Simulation summary

| Formula | Space group | System | Theory | Remark | Result |
|---|---|---|---|---|---|
| zinc-blende Ge₀.₅Si₀.₅ | - | Al_{Si} center, modeled as ordered, q = -1 defects at 1E20/cm³, no phonon scattering by electrons or holes | PBEsol (partly with r2SCAN force constants) + T-matrix and Boltzmann transport | the same calculation in r2SCAN missed its lab check on dopants that give free carriers; the change in the bonds probably reaches beyond the atoms calculated; the real, disordered material conducts heat much less well | relative decrease in lattice thermal conductivity κL at room temperature 25 %; additional thermal resistivity at room temperature 3.1 m K/kW |
| zinc-blende AlP | F-43m, No. 216 | As_{Al} center, charge +2, defect conc. 1E20 cm-3, w/o free-carrier scattering | PBEsol (partly with r2SCAN force constants) + T-matrix and Boltzmann transport | the same calculation in r2SCAN missed its lab check on dopants that give free carriers; the defect's scattering is probably a little low | relative decrease in lattice thermal conductivity κL at room temperature 39 %; additional thermal resistivity at room temperature 7.8 m K/kW |
| cubic AsB | F-43m, No. 216 | Sb_{B} center, charge +2, defect conc. 1E20 cm-3, w/o free-carrier scattering | PBEsol (partly with r2SCAN force constants) + T-matrix and Boltzmann transport | the same calculation in r2SCAN missed its lab check on dopants that give free carriers; from a small supercell, whose images affect the defect strongly | relative decrease in lattice thermal conductivity κL at room temperature 88 %; additional thermal resistivity at room temperature 6.1 m K/kW |
| C | Fd-3m | Cu on C's site, neutral, 3 unpaired electrons, 1e20 defects/cm³ | r2SCAN + T-matrix and Boltzmann transport | this method missed its lab check; leaves out scattering by the defect's spin or reorientation | relative decrease in lattice thermal conductivity κL at room temperature 75 %; additional thermal resistivity at room temperature 1.3 m K/kW |
| BN | F-43m | interstitial Al, charge +3, no free-carrier scattering, 1e20 defects/cm³ | HSE06 (partly with r2SCAN force constants) + T-matrix and Boltzmann transport | the same calculation in r2SCAN missed its lab check on dopants that give free carriers; the defect's scattering is probably a little low | relative decrease in lattice thermal conductivity κL at room temperature 66 %; additional thermal resistivity at room temperature 2.1 m K/kW |
| zinc-blende AsGa | F-43m, No. 216 | O_{As} center, neutral charge state, spin S = 1/2, off-site relaxation of oxygen, concentration 1x10^20 cm^-3 | HSE06 (partly with r2SCAN force constants) + T-matrix and Boltzmann transport | the same calculation in r2SCAN missed its lab check; leaves out scattering by the defect's spin or reorientation | relative decrease in lattice thermal conductivity κL at room temperature 52 %; additional thermal resistivity at room temperature 24 m K/kW |
| diamond cubic Si | - | Asᵢ center, charge +1, defect conc. 1E20 cm-3, w/o free-carrier scattering | HSE06 (partly with r2SCAN force constants) + T-matrix and Boltzmann transport | the same calculation in r2SCAN missed its lab check on dopants that give free carriers; from a small supercell, whose images affect the defect strongly | relative decrease in lattice thermal conductivity κL at room temperature 64 %; additional thermal resistivity at room temperature 10 m K/kW |
| 4H-CSi | - | Mo_{Si} center, 4H structure, k site of the Si sublattice, defect charge +2, 1e20 defects per cm³, phonon-carrier scattering excluded, isotropic average | PBEsol (partly with r2SCAN force constants) + T-matrix and Boltzmann transport | the same calculation in r2SCAN missed its lab check on dopants that give free carriers; the defect's scattering is probably a little low; from a small supercell, whose images affect the defect strongly | relative decrease in lattice thermal conductivity κL at room temperature 64 %; additional thermal resistivity at room temperature 4.1 m K/kW |
| alpha-Al₂O₃ | - | Br_{O} center, defect charge +1, conc. 1E20 cm-3, w/o free-carrier scattering, directional avg. | PBEsol (partly with r2SCAN force constants) + T-matrix and Boltzmann transport | the same calculation in r2SCAN missed its lab check on dopants that give free carriers; the defect's scattering is probably a little low | relative decrease in lattice thermal conductivity κL at room temperature 27 %; additional thermal resistivity at room temperature 10 m K/kW |
| GaInO₄Zn | R3m, No. 160 | Sb_{Ga} center, ordered host, defect charge +2, defect density 1E20/cm³, carrier scattering of phonons omitted, direction-averaged | HSE06 (partly with r2SCAN force constants) + T-matrix and Boltzmann transport | the same calculation in r2SCAN missed its lab check on dopants that give free carriers; the defect's scattering is probably a little low; the real, disordered material conducts heat much less well; probably a little high, from the phonon mesh | relative decrease in lattice thermal conductivity κL at room temperature 12 %; additional thermal resistivity at room temperature 5.1 m K/kW |
| rutile O₂Sn | P4₂/mnm, No. 136 | Ca_{Sn} center, defect charge -2, conc. 1E20 cm-3, w/o free-carrier scattering, directional avg. | r2SCAN + T-matrix and Boltzmann transport | this method missed its lab check on dopants that give free carriers; the defect's scattering is probably a little low | relative decrease in lattice thermal conductivity κL at room temperature 20 %; additional thermal resistivity at room temperature 5.3 m K/kW |
| MgO | Fm-3m | Gd on Mg's site, charge +1, no free-carrier scattering, 1e20 defects/cm³ | HSE06 (partly with r2SCAN force constants) + T-matrix and Boltzmann transport | the same calculation in r2SCAN missed its lab check on dopants that give free carriers; the defect's scattering is probably a little low | relative decrease in lattice thermal conductivity κL at room temperature 34 %; additional thermal resistivity at room temperature 9.4 m K/kW |
| bixbyite In₂O₃ | Ia-3, No. 206 | Hᵢ center, charge +1, defect conc. 1E20 cm-3, w/o free-carrier scattering | r2SCAN + T-matrix and Boltzmann transport | this method missed its lab check on dopants that give free carriers; the defect's scattering is probably a little low | relative decrease in lattice thermal conductivity κL at room temperature 5.0 %; additional thermal resistivity at room temperature 3.9 m K/kW |
| wurtzite AlN | - | Niᵢ center, charge state 0, defect concentration 1×10²⁰ cm⁻³, orientational average | HSE06 (partly with r2SCAN force constants) + T-matrix and Boltzmann transport | the same calculation in r2SCAN missed its lab check | relative decrease in lattice thermal conductivity κL at room temperature 55 %; additional thermal resistivity at room temperature 3.6 m K/kW |
| wurtzite InN | - | As_{In} center, defect charge +2, conc. 1E20 cm-3, w/o free-carrier scattering, directional avg. | r2SCAN + T-matrix and Boltzmann transport | this method missed its lab check on dopants that give free carriers; the defect's scattering is probably a little low | relative decrease in lattice thermal conductivity κL at room temperature 46 %; additional thermal resistivity at room temperature 7.4 m K/kW |
| monoclinic HfO₂ | P2₁/c, No. 14 | B_{Hf} center, q = -1, B relaxed off-site to a vacancy–interstitial-like geometry, no electron–phonon scattering, defect density 1e20 cm⁻³, isotropic average | r2SCAN + T-matrix and Boltzmann transport | this method missed its lab check on dopants that give free carriers; the defect's scattering is probably a little low; the host's anharmonic force constants fit less well than usual | relative decrease in lattice thermal conductivity κL at room temperature 25 %; additional thermal resistivity at room temperature 25 m K/kW |
| AlSb | F-43m | P on Sb's site, neutral, 1e20 defects/cm³ | PBEsol (partly with r2SCAN force constants) + T-matrix and Boltzmann transport | the same calculation in r2SCAN missed its lab check | relative decrease in lattice thermal conductivity κL at room temperature 37 %; additional thermal resistivity at room temperature 14 m K/kW |
| zinc-blende GaP | - | Cuᵢ center, charge +1, defect conc. 1E20 cm-3, w/o free-carrier scattering | r2SCAN + T-matrix and Boltzmann transport | this method missed its lab check on dopants that give free carriers; the defect's scattering is probably a little low; may not be converged in the phonon mesh | relative decrease in lattice thermal conductivity κL at room temperature 66 %; additional thermal resistivity at room temperature 18 m K/kW |
| zinc-blende AlAs | F-43m | C on Al's site, charge +1, no free-carrier scattering, 1e20 defects/cm³ | HSE06 (partly with r2SCAN force constants) + T-matrix and Boltzmann transport | the same calculation in r2SCAN missed its lab check on dopants that give free carriers; the defect's scattering is probably a little low | relative decrease in lattice thermal conductivity κL at room temperature 52 %; additional thermal resistivity at room temperature 11 m K/kW |
| c-BP | - | Crᵢ center, 1 × 10²⁰ neutral defects per cubic centimeter | HSE06 (partly with r2SCAN force constants) + T-matrix and Boltzmann transport | the same calculation in r2SCAN missed its lab check; from a small supercell, whose images affect the defect strongly | relative decrease in lattice thermal conductivity κL at room temperature 65 %; additional thermal resistivity at room temperature 3.5 m K/kW |
| wurtzite ZnO | P63mc | interstitial H, charge +1, no free-carrier scattering, 1e20 defects/cm³, averaged over directions | HSE06 (partly with r2SCAN force constants) + T-matrix and Boltzmann transport | the same calculation in r2SCAN missed its lab check on dopants that give free carriers; the defect's scattering is probably a little low; rough, as an atom is too loosely held to be harmonic | relative decrease in lattice thermal conductivity κL at room temperature 42 %; additional thermal resistivity at room temperature 13 m K/kW |
| beta-N₄Si₃ | P6₃/m, No. 176 | Ge_{Si} center, q = -2, Ge relaxed off-site to a vacancy–interstitial-like geometry, no electron–phonon scattering, defect density 1e20 cm⁻³, isotropic average | HSE06 (partly with r2SCAN force constants) + T-matrix and Boltzmann transport | the same calculation in r2SCAN missed its lab check on dopants that give free carriers; the defect's scattering is probably a little low; may not be converged in the phonon mesh; this method makes the pure crystal's conductivity far too high; a defect's relative effect may be much too large | relative decrease in lattice thermal conductivity κL at room temperature 61 % |
| β-Ga₂O₃ | C2/m, No. 12 | Ta_{Ga} center, 1×10²⁰ defects per cm³ on octahedral gallium sites, each of charge +2, ignoring scattering by free electrons and holes, mean over crystal directions | r2SCAN + T-matrix and Boltzmann transport | this method missed its lab check on dopants that give free carriers; the defect's scattering is probably a little low; probably a little high, from the phonon mesh | relative decrease in lattice thermal conductivity κL at room temperature 27 %; additional thermal resistivity at room temperature 20 m K/kW |
| zinc-blende InAs | F-43m | Ti on In's site, charge +1, no free-carrier scattering, 1e20 defects/cm³ | PBEsol (partly with r2SCAN force constants) + T-matrix and Boltzmann transport | the same calculation in r2SCAN missed its lab check on dopants that give free carriers; the defect's scattering is probably a little low; the host's gap nearly or wholly closes in this functional | relative decrease in lattice thermal conductivity κL at room temperature 39 %; additional thermal resistivity at room temperature 31 m K/kW |